Simulation summary

| Formula | Symmetry | Functional | E$_f$ [eV/atom] |
|---|---|---|---|
| Li2Ti6O13 | C2/m | DFT-r2SCAN | -3.2 |
| Heusler Rh$_2$MnPb | - | r²SCAN+rVV10 | -0.3 |
| CoMnF6 | R-3 | DFT-HSE06 | -2.5 |
| Li$_2$PdH$_2$ | I4/mmm | DFT-r2SCAN | -0.5 |
| BaCuBSe$_3$ | Pmn2$_1$ | DFT-r2SCAN | -0.9 |
| BaB2O4 | P21/c | r²SCAN+rVV10 | -2.9 |
| Hf2Ti2Cu3 | P6/mmm | DFT-r2SCAN | -0.1 |
| Zr2SiC | P63/mmc | DFT-r2SCAN | -0.8 |
| YFeCo$_2$ | R-3m | DFT-r2SCAN | -0.1 |
| Cs$_3$Ag$_2$AuBi$_2$ | C2/m | r²SCAN+rVV10 | -0.4 |
| Zr$_2$Be$_3$Si | P6/mmm | DFT-r2SCAN | -0.5 |
| B2 MgAu | Pm-3m | DFT-r2SCAN | -0.6 |